crystal  symmetry  functional  volume per atom [A^3/atom]
triclinic TlYNbO2  P1  r²SCAN  18.0
orthorhombic Sr5Sn2Ge  Ima2  r²SCAN  36.3
cubic Mg2PdPt  Fm-3m  r²SCAN  15.6
monoclinic Bi2PN  P2  r2SCAN+rVV10  23.9